Calculated properties

- rhombohedral Co6NiPtSi8 in R3, no. 146: DFT-PBEsol (remark: doubtful: it includes the strain energy of another functional's geometry) energy of mixing from Co3PtSi4 and Co3NiSi4 in the R3 structure 1.631 meV/atom